Calculated properties

Task: estimate the hybrid DFT (HSE06) result for the P_{Si}-C_{N} associate in beta-Si3N4 (charge +1, spin 1/2, on the N site with 3 Si at a mean 1.73 Å, about Cs symmetry, nucleus: Si with 4 N at 1.73 to 1.75 Å, 3.4 Å from the atom with the most spin, mean of 2 alike).
Answer: Voronoi atomic spin population ρ 0.000 electrons

Q: What does DD-PBE0 on HSE06 geometries give for N on C's site next to a vacancy of Si in 4H-SiC (P63mc) (4H polytype, charge -1, spin 1, on the hexagonal site of C and the quasi-cubic site of Si, about Cs symmetry, nucleus: Si with 4 C at 1.82 to 1.92 Å, 3.67 Å from the atom with the most spin)?
A: The Voronoi atomic spin population ρ is 0.004 electrons.